Calculated properties

crystal & space group & case & theory & result \\
\hline
Sr2Ag3AuSn4 & #115 & Mössbauer signal from 197Au nuclei & DFT (r2SCAN) & Mössbauer quadrupole splitting of gold -0.30 mm/s; electric field gradient (EFG) Vzz at gold nuclei -2.83 ×10²¹ V/m²; η of the EFG at Au 0.00 \\
Pd6AuZn3 & #11 & Mössbauer signal from 197Au nuclei & DFT (r2SCAN) & Mössbauer quadrupole splitting of gold 0.24 mm/s; electric field gradient (EFG) Vzz at gold nuclei 2.12 ×10²¹ V/m²; η of the EFG at Au 0.62 \\
La2Pd4AuZn3 & #115 & Mössbauer signal from 197Au nuclei & DFT (r2SCAN) & Mössbauer quadrupole splitting of gold 0.00 mm/s; electric field gradient (EFG) Vzz at gold nuclei 0.016 ×10²¹ V/m²; η of the EFG at Au 0.00 \\
La2AuIn7 & #99 & Mössbauer signal from 197Au nuclei & DFT (r2SCAN) & Mössbauer quadrupole splitting of gold -0.03 mm/s; electric field gradient (EFG) Vzz at gold nuclei -0.27 ×10²¹ V/m²; η of the EFG at Au 0.00 \\
Nb14RuIr & #65 & Mössbauer signal from 193Ir nuclei & DFT (r2SCAN) & Mössbauer quadrupole splitting of iridium 3.15 mm/s; electric field gradient (EFG) Vzz at iridium nuclei 20.0 ×10²¹ V/m²; η of the EFG at Ir 0.38 \\
IrCuSn4 & #140 & Mössbauer signal from 193Ir nuclei & DFT (r2SCAN) & Mössbauer quadrupole splitting of iridium 0.12 mm/s; electric field gradient (EFG) Vzz at iridium nuclei 0.77 ×10²¹ V/m²; η of the EFG at Ir 0.00 \\
PdPtAuSn & #119 & Mössbauer signal from 197Au nuclei & DFT (r2SCAN) & Mössbauer quadrupole splitting of gold -1.26 mm/s; electric field gradient (EFG) Vzz at gold nuclei -11.9 ×10²¹ V/m²; η of the EFG at Au 0.00 \\
SrLaIr2Ga2 & #164 & Mössbauer signal from 193Ir nuclei & DFT (r2SCAN) & Mössbauer quadrupole splitting of iridium 3.41 mm/s; electric field gradient (EFG) Vzz at iridium nuclei 22.1 ×10²¹ V/m²; η of the EFG at Ir 0.00 \\
Pd4AgAu & Cmmm & 197Au Mössbauer spectrum & DFT (r2SCAN) & Mössbauer quadrupole splitting of gold -0.34 mm/s; electric field gradient (EFG) Vzz at gold nuclei -3.00 ×10²¹ V/m²; η of the EFG at Au 0.63 \\
BaYAuSe2S & #63 & Mössbauer signal from 197Au nuclei & r2SCAN+rVV10 & Mössbauer quadrupole splitting of gold -0.59 mm/s; electric field gradient (EFG) Vzz at gold nuclei -5.26 ×10²¹ V/m²; η of the EFG at Au 0.63 \\
Au2InSn & #59 & Mössbauer signal from 197Au nuclei & DFT (r2SCAN) & Mössbauer quadrupole splitting of gold -1.57 mm/s; electric field gradient (EFG) Vzz at gold nuclei -14.8 ×10²¹ V/m²; η of the EFG at Au 0.11 \\
La3AuSi3 & #44 & Mössbauer signal from 197Au nuclei & DFT (r2SCAN) & Mössbauer quadrupole splitting of gold 3.86 mm/s; electric field gradient (EFG) Vzz at gold nuclei 36.4 ×10²¹ V/m²; η of the EFG at Au 0.01 \\